Calculated properties

| formula | system | method | remark | C 1s core-level binding energy (CLBE, from the surface's pre-adsorption vacuum level, aligned to one measured peak) [eV] |
|---|---|---|---|---|
| α-cristobalite SiO2(101) with 4.9 single silanols per nm² | C atom (in C12H33N4Ti; bonded to 3 H and N; one of 4 alike) of reacted Ti(NEtMe)4 (turned into C12H33N4Ti (with H from the slab, on O)), coverage 0.61 per nm² | r2SCAN ΔSCF on r2SCAN+rVV10 geometries | its lab check passed, but had no case like this; other products may be lower | 290.74 |